First-principles data

GaTi2C (R-3m)
functional: DFT-PBEsol
volume: 13 Å³ per atom

ordered Hg0.75Cd0.25Te (P-43m)
functional: r2SCAN with spin-orbit coupling
inversion energy by r2SCAN (negative if inverted): -0.31 eV

SnGe2Te3 (P3m1), temperature: 900, bands: hse06, carriers: electrons, doping: 19
functional: r2SCAN's bands fitted to HSE06's (with spin-orbit coupling)
band gap of the bands used, in HSE06 with spin-orbit coupling: 0.45 eV

CdGeN2 (Pna21), temperature: 300
functional: Boltzmann equation in PET-MAD, on a structure that the potential relaxed and DFT didn't
share of the lattice thermal conductivity that is tunnelling between modes at 300 K by the Boltzmann equation in a learned potential: 0.57 %
share of the heat-carrying phonons' scattering that is by four-phonon collisions at 300 K by the Boltzmann equation in a learned potential: 6.3 %
free path beyond which half of the heat is carried at 300 K by the Boltzmann equation in a learned potential: 432.2 nm
lattice thermal conductivity along a at 300 K by the Boltzmann equation in a learned potential: 23.84 W/(m K)
lattice thermal conductivity along b at 300 K by the Boltzmann equation in a learned potential: 26.66 W/(m K)
lattice thermal conductivity along c at 300 K by the Boltzmann equation in a learned potential: 24.90 W/(m K)